Computed values

- clean p(2×2)-reconstructed Si(100) surface with asymmetric dimers, band of the antisymmetric C-H stretch of CH2 bonded to C and N (the lower in wavenumber of 2 such; one mode per cell) at the reacting site after the step Hf(NEtMe)4 → Hf(NEtMe)3* + NEtMe*, 1.2 nm² cell: r2SCAN+rVV10 (remark: not checked against measurements; this method's intensities are noisy on Si and Ge, and weak ones by twofold or more; the product may have lower forms) infrared intensity (per cell, field normal to the surface) 15 km/mol
- a-SiO2 with 4.1 surface OH sites per nm², band of the Si-O stretch of OH bonded to Si (the 2nd highest in wavenumber of 3 such; one mode per cell) at the reacting site after the step O-SiHCl2* + H2O → O-SiHCl(OH)* + HCl (earlier: SiHCl3 binds at O-H and loses Cl as HCl), 1.5 nm² cell: r2SCAN+rVV10 (remark: not checked against measurements; one small patch, and a learned potential made the glass; the product may have lower forms) infrared intensity (per cell, field normal to the surface) 42 km/mol
- β-Si3N4(0001) with 6.0 NH2 and 6.0 NH per nm², band of the symmetric C-H stretch of CH3 bonded to C (mixed with the antisymmetric C-H stretch of CH3 bonded to O; 2 modes per cell) at the reacting site after the step N-H* + Hf(MeCp)2Me(OMe) → N-Hf(MeCp)2(OMe)* + CH4, 1.5 nm² cell: GGA-PBEsol (remark: not checked against measurements; the product may have lower forms) infrared intensity (per cell, field normal to the surface) 20 km/mol